First-principles data

Compound  Case  Method  Remark  Result
free pair of neutral gallium and silver atoms  classical trajectories on the repulsive branch of the lowest potential curve found, at the stated c.m. energy  scalar-relativistic MP2  not checked against measurements  diffusion cross section at 100 eV 4.39 Å²; diffusion cross section at 300 eV 2.82 Å²
an isolated pair of neutral Zn and Tc atoms  lowest electronic state found, classical scattering by the repulsive part of the potential, by centre-of-mass energy  scalar-relativistic r2SCAN  not checked against measurements  diffusion cross section at 100 eV 4.12 Å²; diffusion cross section at 300 eV 2.56 Å²; diffusion cross section at 1000 eV 1.41 Å²; diffusion cross section at 3000 eV 0.771 Å²